First-principles data

[HSE06] Ca2RhPt3 [R-3m]: atomic volume = 18.3 Å^3/atom